Computed values

Formula; Symmetry; Case; Method; Remark; Result
4H-silicon carbide; -; (Mg_Si–B_C) defect complex, C_h plus Si_h, net spin 0 μB at charge +3, 1 μB at charge +2, metastable at charge +2; HISS; "it has rearranged away from the named sites; the same atoms are lower as another defect; one charge is never the lowest (negative U); such barriers missed their lab check, and real ones can be far lower"; "Marcus barrier for conduction-band electron capture by the +3 charge state 1.06 eV; classical hole capture barrier at charge +2 from the configuration coordinate diagram 0.51 eV; Marcus hole-capture barrier, q = +2 0.48 eV"
cubic gallium arsenide; -; Pt_i, total magnetization (μB): 1 for q = +1, 0 for q = 0; r²SCAN; "other motions may carry the capture; from an extrapolated curve; such barriers missed their lab check, and real ones can be far lower"; Marcus barrier for conduction-band electron capture by the +1 charge state 0.81 eV
zinc-blende SiGe; F-43m; P on Ge's site next to a vacancy of Si, an ordered alloy, net spin 0 μB at charge +1 and 1 μB at charge 0; DD-r²SCAN; "the carrier changes its orbital on the way; such barriers missed their lab check, and real ones can be far lower"; "Marcus barrier for conduction-band electron capture by the +1 charge state 2.20 eV; classical hole capture barrier at charge 0 from the configuration coordinate diagram 0.00 eV; Marcus hole-capture barrier, q = 0 0.00 eV"
carbon; Fd-3m; Au_C, total magnetization (μB): 2 for q = -1, 1 for q = -2; r²SCAN; "the carrier changes its orbital on the way; such barriers missed their lab check, and real ones can be far lower"; Marcus barrier for conduction-band electron capture by the -1 charge state 0.02 eV
α-alumina; -; Na_Al, total magnetization (μB): 1 for q = -1, 0 for q = -2; DD-r²SCAN; such barriers missed their lab check, and real ones can be far lower; Marcus hole-capture barrier, q = -2 0.14 eV
monoclinic zirconia; P2_1/c; C_i, total magnetic moment 1 μB for q = -3 and 0 μB for q = -4, metastable configuration at q = -4; HISS; "one charge is never the lowest (negative U); the same atoms are lower as another defect; the host also self-traps holes; such barriers missed their lab check, and real ones can be far lower"; Marcus hole-capture barrier, q = -4 2.22 eV
B1 magnesium oxide; -; Tc_Mg, total magnetization (μB): 2 for q = +1, 1 for q = 0; r²SCAN; "the carrier changes its orbital on the way; such barriers missed their lab check, and real ones can be far lower"; "Marcus barrier for conduction-band electron capture by the +1 charge state 0.27 eV; Marcus hole-capture barrier, q = 0 1.11 eV"
diamond cubic Si; Fd-3m; Sn on Si's site next to interstitial Cu, net spin 0 μB at charge +1 and 1 μB at charge 0; HISS; "depends on the cell's size; such barriers missed their lab check, and real ones can be far lower"; Marcus barrier for conduction-band electron capture by the +1 charge state 0.13 eV
zinc-blende InP; F-43m; Ru on In's site, net spin 1 μB at charge 0 and 2 μB at charge -1; HISS; such barriers missed their lab check, and real ones can be far lower; "Marcus barrier for conduction-band electron capture by the 0 charge state 0.04 eV; Marcus hole-capture barrier, q = -1 1.26 eV"
IGZO; P2/m; (V_Ga–Zn_Ga) defect complex, ordered cations, spin moment of 0 μB in the -2 charge state and 1 μB in the -3 charge state, with the -2 state in a metastable geometry; HISS; "one charge is never the lowest (negative U); may be a broken-symmetry spin state; a lower electronic state was found; the pair isn't bound at some charges; the carrier's state changes on the way, so the curve is extrapolated; the carrier changes its orbital on the way; such barriers missed their lab check, and real ones can be far lower"; Marcus barrier for conduction-band electron capture by the -2 charge state 0.08 eV
beta-gallium oxide; -; (V_Ga–Mg_Ga) defect complex, Ga sites: CN = 4 to O, d_avg = 1.84 Å, and CN = 4 to O, d_avg = 1.84 Å, M = 2 μB (q = +2), 1 μB (q = +1); DD-r²SCAN; "the same atoms are lower as another defect; such barriers missed their lab check, and real ones can be far lower"; Marcus barrier for conduction-band electron capture by the +2 charge state 1.27 eV
bixbyite indium oxide; -; (H_i–C_O) defect complex, total magnetization (μB): 1 for q = +2, 0 for q = +1; r²SCAN; "it has rearranged away from the named sites; one charge is never the lowest (negative U); from an extrapolated curve; such barriers missed their lab check, and real ones can be far lower"; Marcus barrier for conduction-band electron capture by the +2 charge state 0.11 eV
diamond-cubic germanium; -; (In_Ge–Ga_Ge) defect complex, total magnetization (μB): 1 for q = -1, 0 for q = -2; HSE06; "the pair isn't bound at some charges; from an extrapolated curve; such barriers missed their lab check, and real ones can be far lower"; "Marcus barrier for conduction-band electron capture by the -1 charge state 0.08 eV; classical hole capture barrier at charge -2 from the configuration coordinate diagram 0.19 eV; Marcus hole-capture barrier, q = -2 0.12 eV"
monoclinic hafnium oxide; -; (La_Hf–C_O) defect complex, O site, CN = 4 (Hf), d_avg = 2.20 Å, M = 0 μB (q = -1), 1 μB (q = -2), metastable at q = -2; r²SCAN; "a lower electronic state was found; other motions may carry the capture; the host also self-traps holes; from an extrapolated curve; such barriers missed their lab check, and real ones can be far lower"; Marcus hole-capture barrier, q = -2 0.08 eV
wurtzite GaN; P63mc; B on Ga's site next to Fe on Ga's site, net spin 4 μB at charge +1 and 5 μB at charge 0; HSE06; "may be a broken-symmetry spin state; from an extrapolated curve; such barriers missed their lab check, and real ones can be far lower"; "Marcus barrier for conduction-band electron capture by the +1 charge state 1.00 eV; classical hole capture barrier at charge 0 from the configuration coordinate diagram 0.25 eV; Marcus hole-capture barrier, q = 0 0.14 eV"
3C-gallium phosphide; -; Zr_Ga, total magnetization (μB): 0 for q = +1, 1 for q = 0; DD-r²SCAN; such barriers missed their lab check, and real ones can be far lower; Marcus barrier for conduction-band electron capture by the +1 charge state 2.12 eV
ordered Hf0.5Zr0.5O2; Pc; (H_i–C_O) defect complex, O site, CN = 2 Hf + 2 Zr, ⟨d⟩ = 2.19 Å, M = 1 μB (q = -2) and 0 μB (q = -3), metastable geometry for q = -2; DD-r²SCAN; "one charge is never the lowest (negative U); the host also self-traps holes; such barriers missed their lab check, and real ones can be far lower"; Marcus hole-capture barrier, q = -3 1.44 eV
cuprous oxide; Pn-3m; Cl_O, total magnetization (μB): 0 for q = +1, 1 for q = 0; HSE06; "it has rearranged away from the named sites; one charge is never the lowest (negative U); one vibration describes it poorly; from an extrapolated curve; such barriers missed their lab check, and real ones can be far lower"; "Marcus barrier for conduction-band electron capture by the +1 charge state 0.02 eV; Marcus hole-capture barrier, q = 0 0.05 eV"
wurtzite aluminum nitride; P6_3mc; C_Al, total magnetic moment 0 μB for q = -1 and 1 μB for q = -2, metastable configuration at q = -1; HISS; "it has rearranged away from the named sites; one charge is never the lowest (negative U); one vibration describes it poorly; from an extrapolated curve; such barriers missed their lab check, and real ones can be far lower"; Marcus barrier for conduction-band electron capture by the -1 charge state 0.16 eV
ceria (CeO2); Fm-3m; V_O, total magnetization (μB): 0 for q = +2, 1 for q = +1; HISS; such barriers missed their lab check, and real ones can be far lower; "Marcus barrier for conduction-band electron capture by the +2 charge state 0.02 eV; classical hole capture barrier at charge +1 from the configuration coordinate diagram 1.07 eV; Marcus hole-capture barrier, q = +1 1.03 eV"
rutile GeO2; P42/mnm; Ag on Ge's site, net spin 0 μB at charge +1 and 1 μB at charge 0, in a metastable form at charge +1; r²SCAN; such barriers missed their lab check, and real ones can be far lower; "Marcus barrier for conduction-band electron capture by the +1 charge state 0.78 eV; classical hole capture barrier at charge 0 from the configuration coordinate diagram 0.09 eV; Marcus hole-capture barrier, q = 0 0.09 eV"
low quartz (silica); -; (O_i–Zr_Si) defect complex, total magnetization (μB): 1 for q = +1, 0 for q = 0; DD-r²SCAN; "it has rearranged away from the named sites; one vibration describes it poorly; such barriers missed their lab check, and real ones can be far lower"; "Marcus barrier for conduction-band electron capture by the +1 charge state 2.00 eV; classical hole capture barrier at charge 0 from the configuration coordinate diagram 0.47 eV; Marcus hole-capture barrier, q = 0 0.04 eV"
anatase TiO2; I41/amd; Fe on Ti's site, net spin 3 μB at charge +1 and 4 μB at charge 0; DD-r²SCAN; "the same atoms are lower as another defect; such barriers missed their lab check, and real ones can be far lower"; Marcus barrier for conduction-band electron capture by the +1 charge state 0.92 eV
hexagonal La2O3; P-3m1; Co on La's site, net spin 3 μB at charge -1 and 2 μB at charge -2, in a metastable form at charge -2; DD-r²SCAN; "it has rearranged away from the named sites; the carrier changes its orbital on the way; a real capture probably passes through an excited state; one vibration describes it poorly; the host also self-traps holes; from an extrapolated curve; such barriers missed their lab check, and real ones can be far lower"; Marcus hole-capture barrier, q = -2 1.61 eV
zinc blende cadmium telluride; -; Sb_Cd, total magnetization (μB): 0 for q = +1, 1 for q = 0; r²SCAN; "one vibration describes it poorly; from an extrapolated curve; such barriers missed their lab check, and real ones can be far lower"; Marcus barrier for conduction-band electron capture by the +1 charge state 0.14 eV
beta-silicon nitride; -; (C_Si–C_Si) defect complex, total magnetic moment 0 μB for q = 0 and 1 μB for q = -1, metastable configuration at q = -1; r²SCAN; "one charge is never the lowest (negative U); the pair isn't bound at some charges; other motions may carry the capture; such barriers missed their lab check, and real ones can be far lower"; Marcus barrier for conduction-band electron capture by the 0 charge state 0.23 eV
cubic BAs; F-43m; Cr on B's site, net spin 3 μB at charge 0 and 4 μB at charge -1; HISS; such barriers missed their lab check, and real ones can be far lower; "Marcus barrier for conduction-band electron capture by the 0 charge state 0.95 eV; Marcus hole-capture barrier, q = -1 1.50 eV"
zinc blende ZnSe; -; Se_Zn, total magnetization (μB): 1 for q = +1, 0 for q = 0; DD-r²SCAN; such barriers missed their lab check, and real ones can be far lower; Marcus barrier for conduction-band electron capture by the +1 charge state 1.45 eV